Computed values

| Formula | Symmetry | Functional | Formation energy [eV per atom] |
|---|---|---|---|
| CuRh2Y3 | #164 | r2SCAN meta-GGA | -0.66 |
| ScCuBa2O4 | #123 | r2SCAN meta-GGA | -2.80 |
| Sn2Zn2Sb3N | #5 | r2SCAN meta-GGA | 0.03 |
| GaMgLa | #189 | r2SCAN meta-GGA | -0.55 |
| CsSO3F | #14 | r2SCAN+rVV10 | -2.04 |
| Ni9Mn2Nb | #123 | r2SCAN meta-GGA | -0.21 |
| bcc Cu | - | r2SCAN meta-GGA | 0.04 |
| ordered Ta0.25Nb0.75Te2 | #187 | r2SCAN+rVV10 | -0.51 |
| CuPt-ordered GaAs0.5P0.5 | - | r2SCAN+rVV10 | -0.47 |
| AlTi4N3 | P63/mmc | r2SCAN meta-GGA | -1.64 |
| FeUAs2 | #129 | r2SCAN meta-GGA | -0.69 |
| ZnLa2O4 | #62 | r2SCAN meta-GGA | -3.06 |
| CuCo2Ge2 | #51 | r2SCAN meta-GGA | -0.06 |
| ScSe5 | #63 | r2SCAN meta-GGA | -0.69 |
| AlMoGe | #153 | r2SCAN meta-GGA | -0.27 |
| ordered Mg0.2Zn0.8Se | #156 | r2SCAN meta-GGA | -0.96 |